{"formula": "Ti3Se4", "sg": "C2/m", "case": "Se 3d XPS peak, reference: 2H-NbSe2, in space group 194", "xc": "DFT-r2SCAN", "binding energy E_B (E_F = 0) [eV]": 54.15, "XPS binding energy shift [eV]": 1.05, "initial-state component of the XPS chemical shift [eV]": 0.86, "screening contribution to ΔE_B [eV]": 0.19}
{"formula": "Zn5Rh4Mn", "sg": "C2/m", "case": "Rh 3d XPS peak, reference: rhodium, in space group 225", "xc": "DFT-r2SCAN", "binding energy E_B (E_F = 0) [eV]": 306.56, "XPS binding energy shift [eV]": -0.64, "initial-state component of the XPS chemical shift [eV]": -0.94, "screening contribution to ΔE_B [eV]": 0.30}
{"formula": "A15 GaNb3", "sg": "Pm-3n", "case": "Ga 2p XPS peak, reference: gallium, in space group 64", "xc": "DFT-r2SCAN", "binding energy E_B (E_F = 0) [eV]": 1115.62, "XPS binding energy shift [eV]": -0.78, "initial-state component of the XPS chemical shift [eV]": -0.79, "screening contribution to ΔE_B [eV]": 0.01}
{"formula": "PtBaSi", "sg": "P213", "case": "Ba 3d5/2 XPS peak", "xc": "DFT-HSE06", "binding energy E_B (E_F = 0) [eV]": 775.64}
{"formula": "In3Pd2", "sg": "P-3m1", "case": "In 3d XPS peak, reference: indium, in space group 139", "xc": "DFT-r2SCAN", "binding energy E_B (E_F = 0) [eV]": 443.97, "XPS binding energy shift [eV]": 0.07, "initial-state component of the XPS chemical shift [eV]": -0.02, "screening contribution to ΔE_B [eV]": 0.09}
{"formula": "Al3Zr3C5", "sg": "P63/mmc", "case": "Zr 3d XPS peak, reference: zirconium, in space group 194", "xc": "DFT-r2SCAN", "binding energy E_B (E_F = 0) [eV]": 179.28, "XPS binding energy shift [eV]": 0.48, "initial-state component of the XPS chemical shift [eV]": -0.09, "screening contribution to ΔE_B [eV]": 0.56}
{"formula": "SrRhGe3", "sg": "I4mm", "case": "Ge 3d core level, reference: germanium, in space group 227", "xc": "DFT-r2SCAN", "binding energy E_B (E_F = 0) [eV]": 28.72, "XPS binding energy shift [eV]": -0.64, "initial-state component of the XPS chemical shift [eV]": -0.27, "screening contribution to ΔE_B [eV]": -0.37}
{"formula": "Ni5Ca", "sg": "P6/mmm", "case": "Ni 2p XPS peak, reference: NiAl, in space group 221", "xc": "DFT-r2SCAN", "binding energy E_B (E_F = 0) [eV]": 852.02, "XPS binding energy shift [eV]": -0.78, "initial-state component of the XPS chemical shift [eV]": -0.28, "screening contribution to ΔE_B [eV]": -0.50}
{"formula": "β-tantalum", "sg": "P42/mnm", "case": "Ta 4f XPS peak, reference: tantalum, in space group 229", "xc": "DFT-r2SCAN", "binding energy E_B (E_F = 0) [eV]": 21.90, "XPS binding energy shift [eV]": 0.30, "initial-state component of the XPS chemical shift [eV]": 0.22, "screening contribution to ΔE_B [eV]": 0.08}
{"formula": "Rh2YSi2", "sg": "I4/mmm", "case": "Rh 3d5/2 XPS peak", "xc": "DFT-HSE06", "binding energy E_B (E_F = 0) [eV]": 305.90}
{"formula": "AlMoB MAB phase", "sg": "Cmcm", "case": "Al 2p3/2 XPS peak", "xc": "DFT-HSE06", "binding energy E_B (E_F = 0) [eV]": 72.77}
{"formula": "Ta2B", "sg": "I4/mcm", "case": "B 1s core level", "xc": "DFT-HSE06", "binding energy E_B (E_F = 0) [eV]": 187.39}